First-principles data

compound; system; functional; remark; result
ferroelectric orthorhombic HfO₂; point defect Sc_Hf; HSE06; -; "d_NN(Sc–O) at q = +1 1.99 Å; off-center distance of the Sc dopant, charge state +1 0.29 Å; d_NN(Sc–O) at q = -1 2.05 Å; off-center distance of the Sc dopant, charge state -1 0.03 Å"
monoclinic ZrO₂; point defect Sc_Zr; HSE06; this charge state isn't settled; "d_NN(Sc–O) at q = -1 2.07 Å; off-center distance of the Sc dopant, charge state -1 0.03 Å"